DFT results

a-InGaZnO4 at a low density of 4.75 g/cm³, In atom (bonded to 5 O; 3.21 Å from the defect) at interstitial H (charge -1; as H on metal; nearest metals Ga at 1.6 Å, In at 2.3 Å, Zn at 2.7 Å, Ga at 3.0 Å and Ga at 3.0 Å) / HSE06 on r2SCAN geometries (remark: such values missed their lab check, which had only other elements; a learned potential made the glass; usually not the lowest form at this charge; includes a lasting rearrangement of the glass) / quadrupole coupling constant C_Q of ¹¹⁵In -147 MHz
bare Cu(111), inhibitor layer of phenylphosphonic acid (bound by PhPO3H2 → PC6H6O3* + ½ H2), 1.48 nm² cell / r2SCAN+rVV10 (remark: this method missed its lab check on layers' densities and losses) / saturation coverage θ_sat (filled until no sites remain or further molecules gain over 1.2 eV less than the first) 4.7 molecules per nm²
amorphous SiO2 with 4.1 OH/nm², reaction O-H* + Hf(OtBu)4 → O-Hf(OtBu)3* + tBuOH (Hf(OtBu)4 = tetrakis(tert-butoxo)hafnium) at a full inhibitor layer of acetic acid (bound by AcOH + OH* → C2H3O2* + H2O; 3.4 per nm²), less one molecule per cell,, cell footprint 1.45 nm² / rev-vdW-DF2//r2SCAN+rVV10 (remark: not checked against measurements; one patch of a glass that a learned potential made; the slab has a lower form) / energy change of reaction from isolated reactants to adsorbed products -1.08 eV
O_i defect in amorphous In-Zn oxide, cation ratio In:Zn = 2:1, at a site where it rests at charge 0 as a peroxide ion, with O bonded to Zn at 1.96 Å, In at 2.20 Å, In at 2.56 Å, and O bonded to Zn at 2.03 Å, In at 2.23 Å / r2SCAN (remark: a learned potential made the glass; not checked against measurements, and a related check on crystals missed; one site in one model) / charge-state transition level (0/2−) referenced to the VBM 0.44 eV